r2SCAN+U shifted to the HSE06 gap run on W₂O₂(PO₄)(P₂O₇) (P2₁/c) finished: calculated optical absorption onset relative to Eg = 0.17 eV, direct absorption edge (α = 10 μm⁻¹) = 3.59 eV, direct absorption coefficient at 589 nm = 0.0057 per μm, limiting efficiency of a 0.5-micrometre-thick solar cell based on the direct absorption spectrum = 4.4 %
r2SCAN+U run on Mn₃ReO₆ (manganese rhenium oxide) (P1) finished: formation energy = -1.93 eV atom⁻¹
DFT (r2SCAN) run on Zr₅Ga₂Sn intermetallic (I4/mcm) finished: calculated bandgap = 0.00 eV
DFT (r2SCAN) run on Mn₂NiRhN (manganese nickel rhodium nitride) (P4/mmm) finished: volume-specific absorption cross-section σ_abs/V of a small sphere in H₂O (400–700 nm) = 15 μm²/μm³, volume-specific absorption cross-section σ_abs/V of a small sphere in H₂O (700–1350 nm) = 4.8 μm²/μm³
r2SCAN+rVV10 run on Cs12NbIn6As9 (P-1) finished: number of 5p electrons per cesium atom in filled states = 5.9, occupied Cs 5p band center relative to the valence band maximum = -9.91 eV, number of 4d electrons per niobium atom in filled states = 4.2, occupied Nb 4d band center relative to the valence band maximum = -2.55 eV, number of 5s electrons per indium atom in filled states = 1.3, occupied In 5s band center relative to the valence band maximum = -4.80 eV
r2SCAN+rVV10 run on TlYSn₂Br₈ (thallium yttrium tin bromide) (P2/m) finished: number of 5p electrons per tin atom in filled states = 1.4, number of 4p electrons per bromine atom in filled states = 5.4, occupied Br 4p band center relative to the valence band maximum = -2.30 eV
r2SCAN+rVV10 run on SrSnP (strontium tin phosphide) (P4/nmm) finished: reflectivity at 450 nm = 32 %, reflectivity at 550 nm = 41 %, reflectivity at 633 nm = 40 %, reflectivity at 650 nm = 38 %
r2SCAN+rVV10 run on ordered YTe₀.₇₅S₀.₂₅ (Cmmm) finished: ρλ along the worst axis = 69.0 ×10⁻¹⁶ Ω m²
DFT (r2SCAN) run on Ba₃SeO₆ (R-3) finished: calculated lowest direct bandgap = 3.48 eV
r2SCAN+rVV10 run on La₄CuTe₃ (lanthanum copper telluride) (P2/c) finished: average Bader volume of La = 25.1 Å³, average Bader volume of Cu = 33.3 Å³, average Bader volume of Te = 42.0 Å³
DFT (r2SCAN) run on MgHF (Pmn2₁) finished: convex hull distance ΔE_hull = 20 meV atom⁻¹, cohesive energy = 3.67 eV atom⁻¹, crystal density = 2.33 g/cm3
DFT (r2SCAN) run on La₃NiPd₃ intermetallic (Imm2) finished: CIE L* = 77, CIE 1976 a* coordinate = 3, b* = 3, chroma in the CIE L*a*b* colour space = 5
DFT (r2SCAN) run on PtAsS (P2₁3) finished: formation energy = -0.45 eV atom⁻¹
DFT (r2SCAN) run on La₃FeIn₃Ge₂ (lanthanum iron indium germanide) (P-62m) finished: electric field gradient Vzz at La = 5.29 ×10²¹ V/m², EFG asymmetry (La) = 0.64, magnitude of CQ(La) = 26.3 MHz, highest nuclear quadrupole resonance frequency of lanthanum = 5.40 MHz, electric field gradient Vzz at Fe = -3.56 ×10²¹ V/m², EFG asymmetry (Fe) = 0.52
GW (G0W0@r2SCAN) run on Sb₂Te₅ (C2/m) finished: calculated bandgap = 0.66 eV
r2SCAN+rVV10 run on AuInS₂ (gold indium sulfide) (Ibam) finished: electric field gradient Vzz at In = -7.40 ×10²¹ V/m², EFG asymmetry (In) = 0.16, magnitude of CQ(In) = 138 MHz, highest nuclear quadrupole resonance frequency of indium = 23.0 MHz, electric field gradient Vzz at S = -3.47 ×10²¹ V/m², EFG asymmetry (S) = 0.09